Simulation summary

rhombohedral ThCe3Cs3Te8 (R-3m) / r2SCAN+rVV10 / avg. Bader charge (Cs): 0.78 e / avg. Bader charge (Ce): 1.72 e / avg. Bader charge (Th): 2.07 e / avg. Bader charge (Te): -1.20 e
CaPt4In6 (I-42m) / DFT-r2SCAN / avg. Bader charge (Ca): 1.44 e / avg. Bader charge (Pt): -1.21 e / avg. Bader charge (In): 0.57 e
orthorhombic Mn2VO5H (Pnma) / r2SCAN+U / avg. Bader charge (Mn): 1.59 e / avg. Bader charge (V): 2.28 e / avg. Bader charge (O): -1.22 e / avg. Bader charge (H): 0.62 e
monoclinic WLa2NaO6 (P2_1/c) / r2SCAN+U / avg. Bader charge (Na): 0.87 e / avg. Bader charge (La): 2.16 e / avg. Bader charge (W): 2.83 e / avg. Bader charge (O): -1.34 e